Calculations on Ba₂YMg₂Bi₄ (C2/m) with r2SCAN+rVV10 yield a centre of gravity of the occupied Bi 6p states with respect to the Fermi energy of -1.96 eV.
With r2SCAN+rVV10, we obtain for Y5SbTe5 (C2/m) a centre of gravity of the occupied Te 5s states with respect to the Fermi energy of -12.20 eV, a 5p-projected electron count per Te site in the occupied bands of 4.6 and a centre of gravity of the occupied Te 5p states with respect to the Fermi energy of -3.81 eV.
Calculations on Tl₃Mn₂VTe₆ (C2/m) with r2SCAN+rVV10 yield a centre of gravity of the occupied V 3d states with respect to the Fermi energy of -1.25 eV, a 5s-projected electron count per Te site in the occupied bands of 1.8, a centre of gravity of the occupied Te 5s states with respect to the Fermi energy of -11.22 eV, a 5p-projected electron count per Te site in the occupied bands of 4.5 and a centre of gravity of the occupied Te 5p states with respect to the Fermi energy of -2.70 eV.
Calculations on KUS₂ (R-3m) with r2SCAN+rVV10 yield a centre of gravity of the occupied S 3p states with respect to the Fermi energy of -4.03 eV.
With r2SCAN+rVV10, we obtain for In₂Bi (Immm) a centre of gravity of the occupied Bi 6p states with respect to the Fermi energy of -2.59 eV.
With DFT (r2SCAN), we obtain for LaZrAs₂ (R-3m) a centre of gravity of the occupied As 4s states with respect to the Fermi energy of -11.04 eV, a 4p-projected electron count per As site in the occupied bands of 3.8 and a centre of gravity of the occupied As 4p states with respect to the Fermi energy of -3.11 eV.
With DFT (r2SCAN), we obtain for Cu₂AsSe₄ (P-42m) a centre of gravity of the occupied Se 4p states with respect to the Fermi energy of -3.09 eV.
With DFT (r2SCAN), we obtain for LiGdCu2P2 (P-3m1) a centre of gravity of the occupied P 3p states with respect to the Fermi energy of -3.94 eV.